Computed values

Q: What does HSE give for an oxygen vacancy in a TaN(001)/a-HfO2/TaN(001) electrode stack (7.7 Å from the electrode's outer plane at interface 1, in the amorphous HfO2, at a site bonded to 4 Hf, 8.0×10¹³ per cm²) (remark: one site in one model; only metastable here; another charge is nearly as low)?
A: The equilibrium defect charge state at the electrode's Fermi level is 0.00 e, the Bader electrons gained by the electrode from the defect is 0.00 and the shortest cross-vacancy Hf-Hf distance is 3.01 Å.

Q: What does r²SCAN give for the (01-12) twin boundary in corundum Al2O3 (remark: not checked against measurements)?
A: The interfacial energy of the grain boundary is 0.719 J/m2 and the grain boundary excess volume per unit area is -0.01 Å.